Simulation summary

[r2SCAN+rVV10] NbP2Se7 (Pbam): density = 4.46 g/cc, ΔE vs. competing phases = -4 meV/atom, cohesive energy = 3.64 eV/atom
[r2SCAN] Ga3CuO6 (P2/m): density = 5.86 g/cc, ΔE vs. competing phases = 51 meV/atom, cohesive energy = 4.62 eV/atom, density of states at the Fermi level = 0.06 per eV per atom
[r2SCAN] SrB2TeO6 (P-1), no spin: density = 4.08 g/cc, cohesive energy = 5.66 eV/atom
[r2SCAN] SrMgIn2O5 (P21/m): density = 5.83 g/cc, ΔE vs. competing phases = 112 meV/atom, cohesive energy = 4.79 eV/atom
[r2SCAN] Ni2ScLi3 (Fd-3m): density = 3.06 g/cc, ΔE vs. competing phases = 232 meV/atom, cohesive energy = 3.02 eV/atom, density of states at the Fermi level = 0.69 per eV per atom
[r2SCAN] Pd2Ca2O5 (P2_1/c): density = 5.49 g/cc, ΔE vs. competing phases = 79 meV/atom, cohesive energy = 4.70 eV/atom
[r2SCAN+rVV10] Li10Ca9B48Te2F10 (P4/mmm), no spin: density = 2.73 g/cc, cohesive energy = 5.63 eV/atom, density of states at the Fermi level = 0.035 per eV per atom
[r2SCAN] La4O5 (P-3m1): density = 6.39 g/cc, ΔE vs. competing phases = 10 meV/atom, cohesive energy = 6.72 eV/atom, density of states at the Fermi level = 0.06 per eV per atom
[r2SCAN] CuPtCr3Te4 (P3m1): density = 7.01 g/cc, cohesive energy = 3.42 eV/atom, density of states at the Fermi level = 0.212 per eV per atom
[r2SCAN] Au5Pd5Mn2 (C2/m): density = 14.12 g/cc, ΔE vs. competing phases = 10 meV/atom, cohesive energy = 3.97 eV/atom, density of states at the Fermi level = 0.29 per eV per atom
[r2SCANh] Sm2MgO4 (Pbam): density = 7.04 g/cc, ΔE vs. competing phases = 140 meV/atom
[r2SCAN+U+rVV10] MnWO4(SeO3) (P-3): density = 5.94 g/cc, ΔE vs. competing phases = 69 meV/atom